Simulation summary

We ran r²SCAN on CsLiS (P4/nmm) and found that its formation energy is -1.38 eV/atom.
When BaZnAsF (P4/nmm) is calculated with r2SCAN+rVV10, the formation energy is -2.14 eV/atom.
When LaSn2 (Cmmm, no. 65) is calculated with r²SCAN, the phonon-limited resistivity at 300 K along the best direction in r2SCAN is 28.59 μΩ cm, the ratio of the highest to the lowest resistivity by direction in r2SCAN is 1.95, the phonon-limited resistivity at 77 K by Ziman's formula is 8.17 μΩ cm, the rise of the phonon-limited resistivity with temperature at 300 K in r2SCAN is 0.34 % per K, the Drude lifetime of the electrons at 300 K in r2SCAN is 7.5 fs and the plasma energy in r2SCAN is 4.17 eV.
We ran HSE06 on NbNBr2 (Imm2) and found that its computed band gap is 1.40 eV.
When NbVB4 (Immm) is calculated with r²SCAN, the volume is 8.6 Å³/atom.
We ran r2SCAN+rVV10 on Hg3SnF6 (C2/m, no. 12) and found that its volume is 17.0 Å³/atom.
When KBaRu4As4 (Cmmm, no. 65) is calculated with r²SCAN, the mean absorption of a small sphere in water from 700 to 1350 nm is 6.8 μm² per μm³ and the mean absorption of a small sphere in water from 400 to 700 nm is 15.9 μm² per μm³.
We ran r²SCAN on Na2HgO2 (I4/mmm, no. 139) and found that its electronic permittivity is 3.45, its lowest optical vibration is 115 cm⁻¹, its highest vibration at Γ, with the longitudinal shift is 693 cm⁻¹ and its frequency of Na in step with its own copies is 196 cm⁻¹.
We ran r²SCAN on Na2AuP (Cmcm, no. 63) and found that its formation energy is -0.57 eV/atom.
When Ni3Si8 (Pm-3m, no. 221) is calculated with PBEsol, the density is 4.44 g/cm³ and the states at Fermi level is 0.29 per eV per atom.
We ran HSE06 on KSnAs (P6_3mc, no. 186) and found that its computed least direct gap is 1.17 eV.
When sodium metaaluminate (I-42d, no. 122) is calculated with r²SCAN, the volume is 12.2 Å³/atom.